* laurionite-type BaHOCl(010) surface, 4.8 Å film: vdW-DF-cx (remark: doubtful: it includes the strain energy of another functional's geometry) surface formation energy 0.38 J m⁻²
* Al3PtRu4Ti2(11-20) surface in No. 160, 4.3 Å film: r2SCAN+SOC (remark: doubtful: it includes the strain energy of another functional's geometry) surface formation energy 2.49 J m⁻²